Compound & Symmetry & System & Functional & Result & experiment \\
\hline
MgZn$_2$SSe$_2$ (11$\bar{2}$0) & P3m1 & 6.0 Å thick & LDA & EA 3.92 eV & - \\
Sc$_2$Se$_3$ & C2/c & - & DD-r2SCANH & calculated width of the largest electronic gap close to E$_F$ 1.504 eV; calculated ε(lowest unoccupied) − ε(highest occupied) 1.504 eV & Sc2Se3 (Fddd): band gap = 2.13 eV \\
Ba2PdSe & R-3m & (11-20) surface, 9.1 Å film & HSE06 & surface energy 0.54 J m⁻² & - \\
W$_3$S$_4$Te$_2$ & Cm & ultrathin sheet, thickness of 2 layers & HSE06+D3(BJ) & calculated band gap E$_g$ 0.80 eV & - \\